First-principles data

BiNi2Te2 (R-3m) | r²SCAN+rVV10 | single-layer strain on separation from the parent crystal: -1.1 % | bulk interlayer spacing: 8.49 Å | min. interlayer contact length: 3.63 Å
ScGa2 (Cmmm), (110) surface, ending in half a plane of Ga over Ga and Sc | DFT (r2SCAN) | surface relaxation Δz of the outer Ga atoms (relative to the slab center, outward positive): 0.00 Å
corundum aluminum oxide, diffusion of interstitial tantalum, q=+2, unpaired electrons: 1 | hybrid DFT (HSE06) (remark: this method missed its lab check) | energy barrier to migration along [0 0 1]: 2.87 eV
KSmP4O12 (C2/c), (010) slab, outermost layer 2 O, subsurface 2 O, from the bulk band edges | hybrid DFT (HSE06) (remark: 4f levels left out) | CBM depth below vacuum: 1.31 eV